Computed values

| Compound | System | Theory | Remark | Marcus capture barrier (electron capture at charge -1) [eV] |
|---|---|---|---|---|
| α-quartz SiO2 | Ir(Si) defect, M_tot = 2 μ_B at q = -1, M_tot = 1 μ_B at q = -2 | HISS | such barriers missed their lab check, and real ones can be far lower | 0.07 |